mBEEF run on InAu₂Sb (space group R3̄m), +2.4% uniaxial strain along [1-100], other dimensions held finished: DOS within ~0.2 eV of EF = 0.435 states/eV per atom, Fermi velocity averaged over the Fermi surface = 11.08 10⁵ m/s, strain energy Es = 4.343 meV/atom, σ (uniaxial, tension positive) = 2.706 GPa
LDA run on CuGa₃As₂Te₂ (space group P4̄m2) finished: Voigt–Reuss–Hill shear modulus = 32.55 GPa, E_VRH = 83.59 GPa, C11 = 109.5 GPa, C12 = 34.91 GPa, C13 = 48.97 GPa, C33 = 95.82 GPa
HSEsol run on Hf₂ZrTiO₈ (space group Cmm2), -1.2% biaxial strain in the (001) plane finished: calculated electronic band gap = 4.4 eV
HSE06 run on Rb₆H₄IBr (space group C2/m) finished: Debye temperature derived from elastic moduli = 152.8 K
vdW-DF2 run on Ti2HfZn (space group I4/mmm), on the lattice of Ti2NbZn finished: DOS within ~0.2 eV of EF = 0.927 states/eV per atom, Fermi velocity averaged over the Fermi surface = 2.167 10⁵ m/s
AM05 run on MgScInSi (space group Pmmm) finished: calculated electronic band gap = 0.0 eV
r²SCAN run on In₂NSb (space group P3m1) finished: cell volume per atom = 23 Å³/atom
PBEsol run on Cd2Cu2SiGe (space group P-6m2) finished: DOS within ~0.2 eV of EF = 0.386 states/eV per atom, Voigt–Reuss–Hill shear modulus = 18.74 GPa, E_VRH = 52.46 GPa, C11 = 165.2 GPa, C12 = 92.88 GPa, C13 = 56.86 GPa